crystal, symmetry, system, method, remark, result, expt.
WMo, Cmmm, "Nb substituting for Mo (NbMo), 25% Nb doping", vdW-DF-C09, -, density of electronic states g(E) within roughly 0.4 eV on either side of the Fermi level 0.491 states/eV per atom, -
ZrSnO4, I4_1/amd, -, revPBE, doubtful: it includes the strain energy of another functional's geometry, ΔHf -2.15 eV atom⁻¹, -
MgSn5O6, Cm, "neutral Sn vacancy defect (VSn) (site 5 of 5), 36-atom host supercell, chemical potentials taken from the elemental phases", MACE-MPA-0+D3(BJ) (machine-learned potential), -, ΔEf 2.34 eV, -
K2ClI, R-3m, -, PET-MAD-S 1.6 (machine-learned potential), -, atomic volume 37.1 Å3/atom, -
(10-10) PbSnS2 surface, R-3m, 4.8 Å thick film, PBEsol, -, E_surf 0.29 J/m^2, -
(0001) SnO2 surface, P3_121, 6.3 Å thick film, PBEsol, -, ionisation energy 7.83 eV, SnO2 (P42/mnm): ionisation energy = 7.9 eV
ZnGa2S4, -, "Al substituting for Zn (AlZn) in a sheet, site fraction 1/4", PBE+D3, doubtful: it includes the strain energy of another functional's geometry, substitution energy -0.65 eV, -
(001) MnP-type NiSi surface, -, 5.6 Å thick film, PBE, -, work function Φ 4.34 eV, NiSi (Pnma): work function = 4.7 eV
(001) E-phase TiNiSi surface, -, 3.5 Å thick film, PET-OMat-S (machine-learned potential), -, E_surf 2.18 J/m^2, -
wurtzite InN, P6_3mc, -, r2SCAN, -, cell length a 3.548 Å; length of lattice vector c 5.722 Å, "a = 3.54 Å (wurtzite, 298 K)"
Tl6Al2Ga4S3Se9, Cm, -, PBE+D3(BJ), -, excess enthalpy over a mechanical mixture of P3m1 Tl2Ga2SSe3 and P3m1 Tl2Al2SSe3 -4.128 meV per atom, -
Mg3Zn2CdO6, Pm, -, PBEsol, -, calculated electronic band gap 1.13 eV, -